Computed values

r2SCAN gives CaYAg10 (Pmmm) a ρλ figure of merit along the worst transport axis of 18.6 ×10⁻¹⁶ Ω m².
r2SCAN predicts that Ca3Ni2Al7 (R-3m, rhombohedral) has a ρλ figure of merit along the worst transport axis of 18.1 ×10⁻¹⁶ Ω m².
r2SCAN+rVV10 predicts that La6BiSb2Se3 (C2/m) has a ρλ figure of merit along the worst transport axis of 27.7 ×10⁻¹⁶ Ω m².
r2SCAN gives TaV4Al3 (Pmmm, orthorhombic) a ρλ figure of merit along the worst transport axis of 133 ×10⁻¹⁶ Ω m².
r2SCAN predicts that CuSn4 (P4/mmm, tetragonal) has a ρλ figure of merit along the worst transport axis of 8.60 ×10⁻¹⁶ Ω m².
r2SCAN gives Ni2AuZn4 (I4/mmm, tetragonal) a ρλ figure of merit along the worst transport axis of 18.4 ×10⁻¹⁶ Ω m².
r2SCAN predicts that Ti3NiPd2 (Cmmm, orthorhombic) has a ρλ figure of merit along the worst transport axis of 10.0 ×10⁻¹⁶ Ω m².
r2SCAN gives Hf2TiPdN (P4/mmm, tetragonal) a ρλ figure of merit along the worst transport axis of 20.7 ×10⁻¹⁶ Ω m².
r2SCAN predicts that Zr2Se2S (Immm, orthorhombic) has a ρλ figure of merit along the worst transport axis of 24.8 ×10⁻¹⁶ Ω m².
r2SCAN gives Hf8Co2Pt (C2/m) a ρλ figure of merit along the worst transport axis of 41.2 ×10⁻¹⁶ Ω m².
r2SCAN gives Ba2Pd4SbAs3 (P-4m2, tetragonal) a ρλ figure of merit along the worst transport axis of 86.6 ×10⁻¹⁶ Ω m².
r2SCAN gives VFe2Pd5 (Pbam, orthorhombic) a ρλ figure of merit along the worst transport axis of 20.0 ×10⁻¹⁶ Ω m² and a spin polarisation of the current of 49 %.